AM05 run on trigonal Mn2FeHf3Sb6 in P-31m (remark: doubtful: it includes the strain energy of another functional's geometry) finished: alloy formation enthalpy from the P-3m1 parent compounds MnHfSb2 and FeHfSb2 = 34.64 meV atom⁻¹